Calculated properties

R-diniobium pentoxide (space group #12), [001] axis strained uniaxially by -3% | HISS (remark: doubtful) | wavenumber of the lowest-lying optical phonon at the Brillouin zone centre (negative if imaginary): 100.0 1/cm
tetragonal MgBeGe₂P₄ (space group #82) | DFT (r2SCAN) | volume per atom: 19.7 Å3/atom
tetragonal BaLaO₂Cl (space group #99) | PET-MAD-S 1.6+D3(BJ) (machine-learned potential) | volume per atom: 25.1 Å3/atom
triclinic NbTe₂Br₂ (space group #2), biaxially strained by +3% in the (001) plane | r2SCAN+D3(BJ) | E_strain: 14.83 meV/atom | avg. in-plane stress (+ = tension): 2.548 GPa